DFT results

At the HSE06 on r2SCAN geometries level, an H atom (neighbours In at 1.80 Å (which has 4 O), In at 2.03 Å (4 O); nearest O at 2.66 and 2.68 Å) at an O vacancy holding one H (charge +1; as H on metal; the missing O was bonded to 4 In; nearest metals In at 2.0 Å, In at 2.1 Å, In at 2.2 Å, In at 2.8 Å and In at 3.7 Å) in amorphous In-Ga-Zn oxide (In:Ga:Zn = 4:1:1) (remark: such values missed their lab check, which had only other elements; a learned potential made the glass) shows a C_Q(²H) of 0.052 MHz and a ηQ of 0.37. According to optB88-vdW//rev-vdW-DF2, Ti(N(CH3)2)Cl2* → TiCl2* + N(CH3)2* on the Al-terminated Al3Ti(110) surface (remark: this method puts whole depositions too far uphill) has a ΔE_rxn (species adsorbed separately) of 0.19 eV. At the r2SCAN on r2SCAN+rVV10 geometries level, an O atom (bonded to H and C, and to Ru of the surface) of intact adsorbed CF3COOH on bare RuAl (110) substrate (adsorbate coverage of 1.00 per nm²) shows a ground-state partial charge on O from Bader analysis of -1.18 e, a final-state Bader charge of O, including the core-hole charge of -0.76 e and an increase in the adsorbate's Bader electron population with the core hole (an overestimate of the charge transfer) of 0.56. At the ωB97M-V/SMD//B3LYP-D4 level, Si nitride Si-N bond cleavage by H3PO4 + H3O⁺ (Si(NHSiH3)2F-NHSiH3 cluster, water as solvent) (reactants plus 3 explicit H2O, preformed etchant complex conc. 1 M, associative mechanism) (remark: this method missed its lab check; ωB97M-V's Si-N barriers are far below those from measured etch rates) shows a largest free energy barrier at 25 °C measured from the reactants or any preceding minimum of 20.7 kJ mol⁻¹ and a log10 of the per-bond transition state theory rate in s⁻¹ at 25 °C with 1 M preformed etchant complex of 9.2. According to CCSD(T)//ωB97X-D3(BJ), gaseous ScCl3(NH3) (name: amminetrichloroscandium) (remark: not checked against measurements) has an IP_vert of 11.12 eV, an IE_ad of 10.33 eV, a vertical electron affinity EA_v of 0.33 eV, an electron affinity E(optimized neutral) − E(optimized anion) of 0.49 eV and a first VDE of the corresponding monoanion of 1.33 eV. According to r2SCAN+rVV10, Nb-site Mo at the (11-20) 180° domain boundary in R3c LiNbO3 (Y wall, defect charge +1 e, site (0.5, 0.5, 0.5) of the paraelectric rhombohedral parent cell, A_wall = 82 Å² per defect) (remark: not checked against measurements; uncorrected for its images' field, which can attract the wall) has an E_bind (defect–wall, positive when attractive) of 0.027 eV and an absolute energy difference between the two domains of 0.001 eV. At the LC-ωPBE-D3(BJ)/SMD//B3LYP-D4 level, the aqueous cleavage of the Si-O bond of SiF3-OAs(OH)2 (a cluster model of arsenic-doped oxide) by HF2⁻ (3 further explicit waters, etchant at 1 mol/L, associative path) (remark: this method missed its lab check) shows a largest free energy barrier at 25 °C measured from the reactants or any preceding minimum of 31.6 kJ mol⁻¹ and a log₁₀(k_TST/s⁻¹) per bond (25 °C, [etchant] = 1 M) of 7.3. At the GGA-PBEsol level, polar orthorhombic Hf0.5Zr0.5O2 (space group 29) with a cation-site Ge fraction of 6.25% ((001) film, 0% biaxial strain, Hf15Zr15Ge2O64 SQS cell, homogeneous polarization switching via the tetragonal phase) (remark: the same calculation in r2SCAN+rVV10 missed its lab check; the tetragonal structure is distorted; real films switch at far lower fields) shows an Ec,int from the path's maximum slope, forward direction of 8.8 MV/cm and an intrinsic Ec from the steepest slope of the path (backward) of 9.7 MV/cm.